With rev-vdW-DF2, we obtain for the reaction HfCl4(g) + 3/2 (CH3)3CNH2(g) → HfN(s) + CH3C(CH2)CH3(g) + 1/2 CH3C(CH3)NH(g) + 1/4 C2H4(g) + 4 HCl(g) (remark: this method missed its lab check, putting depositions too far uphill) a reaction energy without zero-point or thermal corrections of 4.25 eV, a reaction free energy at 200 °C with each gas at 1 bar of 1.60 eV, a reaction free energy at 300 °C with each gas at 1 bar of 1.16 eV and a reaction free energy at 400 °C with each gas at 1 bar of 0.71 eV.
Calculations on TiSi₂(s) formation via TiCl₄(g) + 6 SiH₂I₂(g) → TiSi₂(s) + 4 SiClI₃(g) + 6 H₂(g) with optB88-vdW//rev-vdW-DF2 (remark: this method missed its lab check, putting depositions too far uphill) yield a reaction energy without zero-point or thermal corrections of 0.23 eV, a reaction free energy at 200 °C with each gas at 1 bar of -0.96 eV, a reaction free energy at 300 °C with each gas at 1 bar of -1.17 eV and a reaction free energy at 400 °C with each gas at 1 bar of -1.40 eV.
With rev-vdW-DF2, we obtain for the reaction of W(CO)₆ vapor with 3 equiv of O₂ gas yielding solid tungsten and 6 equiv of CO₂ gas (remark: this method missed its lab check, putting depositions too far uphill) a reaction energy without zero-point or thermal corrections of -14.20 eV, a reaction free energy at 200 °C with each gas at 1 bar of -14.88 eV, a reaction free energy at 300 °C with each gas at 1 bar of -15.05 eV and a reaction free energy at 400 °C with each gas at 1 bar of -15.21 eV.
Calculations on the reaction Cu(hfac)2(g) + 2 AlH3(N(CH3)3)(g) → Cu(s) + 2 AlH2(hfac)(g) + 2 N(CH3)3(g) + H2(g) (hfac: hexafluoroacetylacetonate) with optB88-vdW//rev-vdW-DF2 (remark: this method missed its lab check, putting depositions too far uphill) yield a reaction energy without zero-point or thermal corrections of -2.86 eV, a reaction free energy at 200 °C with each gas at 1 bar of -4.37 eV, a reaction free energy at 300 °C with each gas at 1 bar of -4.66 eV and a reaction free energy at 400 °C with each gas at 1 bar of -4.94 eV.
Calculations on the reaction 2 Pt(s) + SiH(CH3)3(g) → Pt2Si(s) + 1/2 C(s) + 5/2 CH4(g) with RPBE//rev-vdW-DF2 (remark: not checked against measurements) yield a reaction energy without zero-point or thermal corrections of -2.47 eV, a reaction free energy at 200 °C with each gas at 1 bar of -3.18 eV, a reaction free energy at 300 °C with each gas at 1 bar of -3.33 eV and a reaction free energy at 400 °C with each gas at 1 bar of -3.48 eV.
With rev-vdW-DF2, we obtain for the reaction ZrF4(g) + 4 SiH4(g) → ZrSi2(s) + 2 SiF2(g) + 8 H2(g) (remark: this method missed its lab check, putting depositions too far uphill) a reaction energy without zero-point or thermal corrections of 1.76 eV, a reaction free energy at 200 °C with each gas at 1 bar of -1.22 eV, a reaction free energy at 300 °C with each gas at 1 bar of -1.78 eV and a reaction free energy at 400 °C with each gas at 1 bar of -2.36 eV.
Calculations on the reaction Cu(hfac)2(g) + 4 Al(CH3)2Cl(g) → CuAl(s) + 2 Al(hfac)Cl2(g) + Al(CH3)3(g) + 5 CH3(g) (hfac: hexafluoroacetylacetonate) with optB88-vdW//rev-vdW-DF2 (remark: this method missed its lab check, putting depositions too far uphill) yield a reaction energy without zero-point or thermal corrections of 4.26 eV, a reaction free energy at 200 °C with each gas at 1 bar of 2.23 eV, a reaction free energy at 300 °C with each gas at 1 bar of 1.89 eV and a reaction free energy at 400 °C with each gas at 1 bar of 1.55 eV.
Calculations on the reaction Ni(tmeda)Cl2(g) + 3/2 [Al(N(CH3)2)3]2(g) → NiAl(s) + 2 Al(N(CH3)2)2Cl(g) + tmeda(g) + 5 CH3NCH2(g) + 5/2 H2(g) (tmeda: tetramethylethylenediamine) with optB88-vdW//rev-vdW-DF2 (remark: this method missed its lab check, putting depositions too far uphill) yield a reaction energy without zero-point or thermal corrections of 7.66 eV, a reaction free energy at 200 °C with each gas at 1 bar of 0.16 eV, a reaction free energy at 300 °C with each gas at 1 bar of -1.18 eV and a reaction free energy at 400 °C with each gas at 1 bar of -2.52 eV.